| compound | symmetry | method | volume [Å³/atom] |
|---|---|---|---|
| ordered Cu2ZrSe2.5S0.5 | Cm, #8 | SG4 | 19.6 |